[DD-r²SCAN] alpha-quartz SiO₂, substitutional copper on the silicon site, net spin 4 μB at charge +1 and 3 μB at charge 0 (remark: the same atoms are lower as another defect; the carrier changes its orbital on the way; such barriers missed their lab check, and real ones can be far lower): Marcus barrier height for hole trapping at the defect with charge 0 = 0.34 eV
[r²SCAN+rVV10] bare Cu(111), reaction C5H9O2* + H2O → tBuCOOH + OH* at a full inhibitor layer of pivalic acid (bound by tBuCOOH → C5H9O2* + ½ H2; 3.4 per nm²), 1.48 nm² cell: dTS(H–O) of the bond formed in the reaction = 1.22 Å, dTS(O–H) of the bond cleaved in the reaction = 1.18 Å, O-Cu interatomic distance at the TS geometry (shorter of two bonds broken in the reaction) = 2.04 Å, oxygen–copper distance in the transition state for the longer of the two such bonds broken in the reaction = 3.40 Å, lower limit on the imaginary-mode wavenumber at the TS = 308 cm-1, ΔE_ZPE of the transition state with respect to the isolated reactants = -0.04 eV
[r²SCAN+rVV10] tetragonal (P4mm) KNbO₃(001) sandwiched between short-circuited Ir(001) electrodes, 17 cation planes thick, ending in KO, fcc Ir strained to fit the film, abrupt single-domain model, planes counted from the interface that the polarization points away from (remark: not checked against measurements): cation ⟨q_Bader⟩ in cation layer 7 = 0.83 e, cation ⟨q_Bader⟩ in cation layer 8 = 2.86 e, cation ⟨q_Bader⟩ in cation layer 9 = 0.83 e, cation ⟨q_Bader⟩ in cation layer 10 = 2.86 e, cation ⟨q_Bader⟩ in cation layer 11 = 0.83 e, cation ⟨q_Bader⟩ in cation layer 12 = 2.86 e
[B2GP-PLYP-D3(BJ)//ωB97X-D3(BJ)] gaseous ZnMe(iBu), name: isobutyl(methyl)zinc: ionization energy without geometry relaxation = 8.82 eV
[ωB97M-V//r²SCAN+rVV10] CF3 adsorbed on fluorinated α-Al2O3(0001), with 15.3 bridging F per nm², coverage 0.73 per nm², intact (remark: not checked against measurements): adsorption energy E_ads (negative = exothermic) = -0.19 eV
[r2SCAN] a-InGaZnO (In:Ga:Zn = 5:1:6), Zn atom (bonded to 5 O; 2.63 Å from the defect) at interstitial H (charge +1; as a hydroxyl; nearest metals Zn at 2.6 Å, Zn at 2.6 Å, In at 2.6 Å, Zn at 2.8 Å and Zn at 2.8 Å) (remark: such values missed their lab check; a learned potential made the glass; includes a lasting rearrangement of the glass): ⁶⁷Zn quadrupole coupling constant (C_Q) = 19.4 MHz, EFG tensor asymmetry = 0.77
[B2GP-PLYP-D3(BJ)//ωB97X-D3(BJ)] gaseous OsO2⁺, doublet, cation of: osmium dioxide: Eel(quartet) − Eel(doublet) = 0.17 eV
[r²SCAN with a full core hole] amorphous InGaZnO₄ quenched at 3 K/ps, O atom (neighbours Ga at 1.86 Å (which has 4 O), In at 2.06 Å (5 O), In at 2.20 Å (5 O)), defect-free, quenched sample 2, rearranged to a lower form, 1 eV broadening, energy scale calibrated to ZnO's measured peak (remark: not checked against measurements; a learned potential made the glass): O K-edge absorption cross section at the 1st of 2 peaks = 0.80 Mb, maximum cross-section σ_max of O K-edge absorption peak 2 of 2 = 1.02 Mb
[r²SCAN+rVV10] amorphous Si₄₄N₆₂H₂₆ (a model of SiN:H at 20 at.% H concentration), one H2O molecule, at one cell's bottleneck, centred 0.62 Å from the nearest atom of the undisturbed glass, closest contact H to H 1.40 Å, at the transition state (remark: the glass is a bond-switching model; for the intact gas, which may also react with the glass): 7th highest harmonic frequency of the guest (host atoms fixed) = 300 cm-1, 8th highest harmonic frequency of the guest (host atoms fixed) = 210 cm-1
[HSE06 (partly with r²SCAN force constants) + T-matrix and Boltzmann transport] wurtzite ZnO, substitutional vanadium on the zinc site, charge +3, no free-carrier scattering, 1e20 defects/cm³ (remark: the same calculation in r2SCAN missed its lab check on dopants that give free carriers; the defect's scattering is probably a little low; the longest shear waves are probably too slow): mean phonon scattering rate at 0.5 THz due solely to defect-induced IFC changes = 0.10 ns⁻¹, mean phonon scattering rate at 1 THz due solely to defect-induced IFC changes = 1.1 ns⁻¹
[transition-state theory on optB88-vdW//r²SCAN+rVV10] bare Mo(110) surface, reaction MoO2Cl2 → MoOCl2* + O* at a full inhibitor layer of aniline (bound by aniline → C6H6N* + ½ H2; 2.6 per nm²), 1.54 nm² cell, gas at 10 Pa (remark: not checked against measurements; the adsorbed precursor is ionized, so this holds only at about one per cell; the inhibitors move aside, over an unknown barrier; the product can fall back, so it assumes a further step that takes 1 s; with estimated vibrations): log10(net TOF / s⁻¹) at 250 °C, without competing reactions = -8.5, log10(net TOF / s⁻¹) at 400 °C, without competing reactions = -9.8, log10(net TOF / s⁻¹) at 550 °C, without competing reactions = -10.6
[transition-state theory on r²SCAN+rVV10] bare Ru(0001) surface, reaction AlEt3 → AlEt2* + Et* (AlEt3 = triethylaluminium), 1.01 nm² cell, gas at 10 Pa (remark: this method missed its lab check on sticking probabilities; an upper limit; no saddle was found): log10 of the reaction probability per impingement at T = 250 °C = 0.0